{"compound": "monoclinic SnBrI", "space_group": "C2/m", "system": "keeping the PbBrI lattice", "method": "r2SCAN+rVV10", "average nearest-neighbour interatomic distance [Å]": 3.033, "mean distance between the tin site and the 6 closest atoms [Å]": 3.107}
{"compound": "rhombohedral Li4AgCl5", "space_group": "R3m", "system": "uniaxial [1-100] strain of +2%, laterally clamped", "method": "r²SCAN", "average nearest-neighbour interatomic distance [Å]": 2.389, "shortest Cl–neighbor distance in the first coordination shell [Å]": 2.367, "longest center-to-vertex distance in the Cl coordination polyhedron [Å]": 2.602}
{"compound": "hexagonal close-packed Al", "system": "[1-100]–[0001] shear strain: +1.2%", "method": "r²SCAN", "average nearest-neighbour interatomic distance [Å]": 2.820, "shortest Al–neighbor distance in the first coordination shell [Å]": 2.820, "longest center-to-vertex distance in the Al coordination polyhedron [Å]": 2.852}
{"compound": "SrCaZr2O6", "space_group": "Imm2", "system": "on the lattice of SrCaTi2O6", "method": "HSE06", "average nearest-neighbour interatomic distance [Å]": 2.041, "mean distance between the zirconium site and the 6 closest atoms [Å]": 2.003}
{"compound": "CrB-type VB", "space_group": "Cmcm", "system": "+2.4% biaxial strain in the (100) plane, other dimensions held", "method": "r²SCAN", "average nearest-neighbour interatomic distance [Å]": 2.038, "shortest B–neighbor distance in the first coordination shell [Å]": 1.820, "longest center-to-vertex distance in the B coordination polyhedron [Å]": 1.820}
{"compound": "Ta2SiGe3", "space_group": "Cm", "system": "on the lattice of Mo2SiGe3", "method": "r²SCAN", "average nearest-neighbour interatomic distance [Å]": 2.671, "mean distance between the tantalum site and the 10 closest atoms [Å]": 2.691}
{"compound": "Rb2In2PbSn", "space_group": "P4mm", "system": "+1.8% shear strain between [001] and [110]", "method": "r²SCAN", "average nearest-neighbour interatomic distance [Å]": 3.274, "shortest Rb–neighbor distance in the first coordination shell [Å]": 3.698, "longest center-to-vertex distance in the Rb coordination polyhedron [Å]": 4.105}
{"compound": "NiAs-type MgTe", "space_group": "P63/mmc", "system": "+1.5% biaxial strain in the (0001) plane, other dimensions held", "method": "r²SCAN", "average nearest-neighbour interatomic distance [Å]": 3.005, "shortest Mg–neighbor distance in the first coordination shell [Å]": 3.005, "longest center-to-vertex distance in the Mg coordination polyhedron [Å]": 3.005}
{"compound": "monoclinic HfTa2Pt2S10", "space_group": "C2/m", "system": "under biaxial strain of +1.5% in the (100) plane, other dimensions fixed", "method": "r2SCAN+D3(BJ)", "average nearest-neighbour interatomic distance [Å]": 2.421, "shortest Pt–neighbor distance in the first coordination shell [Å]": 2.383, "longest center-to-vertex distance in the Pt coordination polyhedron [Å]": 2.421}
{"compound": "trigonal ordered Hg0.25Mg0.75Se0.75Te0.25", "space_group": "P3m1", "system": "under biaxial strain of +2.4% in the (11-20) plane, other dimensions fixed", "method": "HSE06", "average nearest-neighbour interatomic distance [Å]": 2.667, "shortest Hg–neighbor distance in the first coordination shell [Å]": 2.712, "longest center-to-vertex distance in the Hg coordination polyhedron [Å]": 2.801}
{"compound": "rhombohedral WS2", "system": "[11-20]–[0001] shear strain: +4.5%", "method": "HSE06+D3", "average nearest-neighbour interatomic distance [Å]": 2.390, "shortest W–neighbor distance in the first coordination shell [Å]": 2.389, "longest center-to-vertex distance in the W coordination polyhedron [Å]": 2.392}
{"compound": "cubic WCu3", "space_group": "Pm-3m", "system": "keeping the WRu3 lattice", "method": "r²SCAN", "average nearest-neighbour interatomic distance [Å]": 2.710, "mean distance between the copper site and the 12 closest atoms [Å]": 2.710}
{"compound": "Mn3Pb", "space_group": "Fm-3m", "system": "on the lattice of Mn3Ge", "method": "r²SCAN", "average nearest-neighbour interatomic distance [Å]": 2.558, "mean distance between the lead site and the 8 closest atoms [Å]": 2.558}
{"compound": "orthorhombic Ga3PAsSb", "space_group": "Imm2", "system": "keeping the Al3PAsSb lattice", "method": "r²SCAN", "average nearest-neighbour interatomic distance [Å]": 2.472, "mean distance between the gallium site and the 4 closest atoms [Å]": 2.502}
{"compound": "Ba3AlO", "space_group": "Pm-3m", "system": "on the lattice of Ca3AlO", "method": "r²SCAN", "average nearest-neighbour interatomic distance [Å]": 2.611, "mean distance between the barium site and the 2 closest atoms [Å]": 2.412}
{"compound": "orthorhombic ordered Mg0.2Cd0.4Zn0.4Se", "space_group": "Imm2", "system": "keeping the MgCd2Zn2S5 lattice", "method": "PBEsol", "average nearest-neighbour interatomic distance [Å]": 2.410, "mean distance between the selenium site and the 4 closest atoms [Å]": 2.427}
{"compound": "tetragonal ZnSb2", "space_group": "I4122", "system": "keeping the CdSb2 lattice", "method": "r²SCAN", "average nearest-neighbour interatomic distance [Å]": 2.873, "mean distance between the zinc site and the 4 closest atoms [Å]": 2.917}
{"compound": "Cu2CdVS2Se2", "space_group": "Fmm2", "system": "on the lattice of Cu2CdSnS2Se2", "method": "r²SCAN", "average nearest-neighbour interatomic distance [Å]": 2.378, "mean distance between the vanadium site and the 4 closest atoms [Å]": 2.355}
{"compound": "calcite-type MgCO3", "system": "uniaxial [1-100] strain of -4.5%, laterally clamped", "method": "r²SCAN", "average nearest-neighbour interatomic distance [Å]": 1.431, "shortest Mg–neighbor distance in the first coordination shell [Å]": 2.022, "longest center-to-vertex distance in the Mg coordination polyhedron [Å]": 2.076}
{"compound": "monoclinic CsCdAs", "space_group": "C2/m", "system": "keeping the CsZnAs lattice", "method": "r²SCAN", "average nearest-neighbour interatomic distance [Å]": 2.889, "mean distance between the cadmium site and the 5 closest atoms [Å]": 2.724}
{"compound": "trigonal ordered GaTe0.75Se0.25", "space_group": "P3m1", "system": "[0001]–[11-20] shear strain: +1.5%", "method": "HSE06+D3", "average nearest-neighbour interatomic distance [Å]": 2.531, "shortest Se–neighbor distance in the first coordination shell [Å]": 2.535, "longest center-to-vertex distance in the Se coordination polyhedron [Å]": 2.536}
{"compound": "ZnCd2Al2S6", "space_group": "P1", "system": "on the lattice of ZnCd2Al2Se6", "method": "r²SCAN", "average nearest-neighbour interatomic distance [Å]": 2.342, "S-site bond distance averaged over the first neighbor shell [Å]": 2.462}
{"compound": "trigonal BaSr2Bi2", "space_group": "P-3m1", "system": "keeping the BaSr2Sb2 lattice", "method": "HSE06", "remark": "doubtful: two programs disagree under PBEsol", "average nearest-neighbour interatomic distance [Å]": 3.376}
{"compound": "rhombohedral La2CoGe", "space_group": "R3m", "system": "keeping the La2CoSi lattice", "method": "r²SCAN", "average nearest-neighbour interatomic distance [Å]": 2.685, "mean distance between the germanium site and the 3 closest atoms [Å]": 2.361}